Calculated properties

We ran DFT (r2SCAN) on a defect pair of a Ge-on-Si substitution and a N-on-O substitution in quartz (SiO2) (space group P3_221) (charge -1) and found that its Bader charge of O (one atom 3.3 Å from the defect's centre) is -1.64 e, its Bader charge of O (one atom 3.4 Å from the defect's centre) is -1.64 e, its Bader charge of Si (one atom 3.5 Å from the defect's centre) is 3.25 e, its Bader charge of Si (one atom 3.6 Å from the defect's centre) is 3.25 e, its Bader charge of O (one atom 3.7 Å from the defect's centre) is -1.63 e and its Bader charge of Si (one atom 3.7 Å from the defect's centre) is 3.26 e.
When the etch step *RuF + *F → RuF2(g) (the Ru is an adatom, and takes F from the terrace) on Ru(0001) with 1.0 F/nm² on the terrace (1.01 nm² cell) is calculated with rev-vdW-DF2//r2SCAN+rVV10 (remark: not checked against measurements; a higher saddle may lie on the way; the open-shell product is less sure), the overall barrier (largest rise from any state to a later one, desorption included) is 4.57 eV.
When a Ga atom (with a share of the trapped electrons; neighbours O at 1.87, 1.89 and 1.94 Å; nearest metal In at 2.95 Å; 1.7 Å from the defect) at an O vacancy (charge 0; the missing O was bonded to 1 In, 1 Ga and 1 Zn; nearest metals In at 1.7 Å, Ga at 1.7 Å, Zn at 2.4 Å, Ga at 3.0 Å and Zn at 3.7 Å) in low-density non-crystalline InGaZnO4 (mass density 4.75 g/cm³) is calculated with HSE06 on r2SCAN geometries (remark: such values missed their lab check; a learned potential made the glass), the quadrupole coupling C_Q of ⁷¹Ga is 16.9 MHz and the field-gradient asymmetry η is 0.68.
We ran ωB97M-V//r2SCAN+rVV10 on the etch step *Hf + *NH2 + HF(g) → *Hf-F + NH3(g) (HF turning NH2 into NH3) on aminated monoclinic HfO2(001), with 3.8 bridging NH2 and 3.8 bridging OH per nm² (1.06 nm² cell) (remark: not checked against measurements; a better way to the gas may need less; no saddle was found; the barrier from the intact adsorbed state is unknown; the surface is metastable, as it has a lower form) and found that its overall barrier (largest rise from any state to a later one, desorption included) is 1.26 eV.
When the reaction OH(surface) + 1/2 Cl2(g) → Cl(surface) + 1/2 O2(g) + 1/2 H2(g) on rearranged OH-terminated amorphous Al2O3 with 0.9 OH/nm² replaced by Cl (1.11 nm² cell) is calculated with rev-vdW-DF2//r2SCAN+rVV10 (remark: not checked against measurements; one patch of a glass that a learned potential made), the mean reaction energy (from zero up to this coverage) is 1.23 eV.
When an ordered monolayer of the amine C8H19N (R-NH2 → RNH2*, R = octyl) on bare monoclinic ZrO2(-111) substrate (4.51 molecules per nm², 2 per cell) is calculated with rev-vdW-DF2 (remark: this kind of calculation missed its lab check; such tilts were far too large), the mean tilt of the tails from the surface normal is 32 degrees.
We ran r2SCAN with semicore states on a Ga atom (bonded to 4 O at 1.82 to 1.92 Å) in amorphous In-Ga-Zn oxide (In:Ga:Zn = 2:2:1) (defect-free, quenched sample 5) (remark: such values missed their lab check; a learned potential made the glass) and found that its quadrupole coupling C_Q of ⁷¹Ga is -21.6 MHz.
When a defect pair of a C-on-Si substitution and a Mg-on-Si substitution in β-Si3N4 (charge 0, C1 symmetry) is calculated with PBEsol at r2SCAN's lattice (remark: further local modes may be missing), the bond length C-N (the shortest at the defect) is 1.319 Å.